- VHfZrNbO8 in I-4, No. 82: rev-vdW-DF2 (remark: doubtful: it includes the strain energy of another functional's geometry) energy of mixing from VHf2NbO8 and VZr2NbO8 in the I-4 structure 0.570 meV/atom